- Sr3CaGe2O8 [Amm2]: HSE06 density ρ 5.398 g/cm3, average nearest-neighbor distance 2.053 Å, unit-cell parameter a 5.390 Å, unit cell dimension b 5.389 Å, cell parameter along the c axis 12.21 Å, average distance d_avg from Ca to the 9 nearest atoms 2.598 Å
- BaHfF6 [Cmme]: HSE06 density ρ 5.994 g/cm3, cell parameter along the c axis 5.526 Å, average distance d_avg from Hf to the 8 nearest atoms 2.113 Å